DFT results

Compound & System & Functional & Remark & Result \\
\hline
pair of neutral Se and W atoms in vacuum & lowest-lying state found, measured from the free-atom dissociation limit & scalar-relativistic LDA & not checked against measurements & interatomic potential energy U(r) at r = 0.8 Å 501.3 eV; interatomic potential energy U(r) at r = 0.9 Å 306.2 eV \\
gas-phase reaction HfMeCl3 → HfCl3 + Me & - & ωB97M(2)//PBE0-D3(BJ) & not checked against measurements & ΔH_diss(298 K) of the bond 327.0 kJ mol⁻¹ \\
Ti(HF)NF2* on N/Ti-terminated TiN(100) & - & RPBE//rev-vdW-DF2 & the same calculation in rev-vdW-DF2 missed its lab check; a bond is so stretched that an adsorbate may be little more than its pieces; some starts fell apart, so it may be short-lived & formation energy ΔEf with respect to solid titanium and gaseous HF, NH3 and H2 -3.70 eV \\
W_Al substitutional defect at the (112) symmetric [1-10]-tilt grain boundary in θ-CuAl2 & solute at the Al site with the most free volume, 1 atom per 0.83 nm² & DFT (r2SCAN) & not checked against measurements & segregation energy relative to a substitutional site in bulk CuAl2 (negative = favorable segregation) -0.08 eV \\
gaseous ZnMe(GeH3) & name: (germyl)(methyl)zinc & ωB97M-V//ωB97X-D3(BJ) & - & rms radius of the anion orbital holding the extra electron after geometry relaxation 2.7 Å \\
amorphous GaZnO_x (Ga/Zn = 2/1) & Ga atom (neighbours O at 1.86, 1.88, 1.93 and 1.97 Å; nearest metal Ga at 2.77 Å; 2.04 Å from the defect) at an O vacancy (charge +1; the missing O was bonded to 2 Ga and 2 Zn; nearest metals Ga at 1.8 Å, Ga at 2.0 Å, Zn at 2.5 Å, Zn at 2.5 Å and Zn at 2.8 Å) & DFT (r2SCAN) & not checked against measurements; a learned potential made the glass; this method's Ga and In couplings were 30 to 70% too small in two measured radicals; the isotropic part lacks core polarization; this form is never the stable one in HSE06 & Fermi contact term of the ⁶⁹Ga nucleus 699 MHz; principal hyperfine parameter Aii(⁶⁹Ga), smallest by absolute value 671 MHz; ⁶⁹Ga hyperfine coupling Ayy (intermediate-magnitude principal value) 673 MHz; ⁶⁹Ga hyperfine tensor eigenvalue of greatest magnitude 753 MHz \\
polar orthorhombic (Pca21) ZrO2 with S on 3.12% of the anion sites & cell and ions relaxed to zero stress, Zr32O62S2 cell, single-domain state, 1 along the long axis, 3 along P measured from the fluorite phase & hybrid DFT (HSE06) & not checked against measurements & e33 piezoelectric coefficient -1.52 C m⁻²; e31 piezoelectric coefficient -1.85 C m⁻²; e32 piezoelectric coefficient -1.87 C m⁻²; e15 piezoelectric coefficient -0.30 C m⁻²; e24 piezoelectric coefficient 0.65 C m⁻² \\
a-SiO2 slab with 4.1 surface OH per nm² & bis(cyclopentadienyl)cobalt adsorbed on a full inhibitor layer of acetic acid (bound by AcOH + OH* → C2H3O2* + H2O; 3.4 per nm²), cell footprint 1.45 nm² & r2SCAN+rVV10 & not checked against measurements; one patch of a glass that a learned potential made; the slab has a lower form & molecular adsorption energy (negative if bound) -0.61 eV \\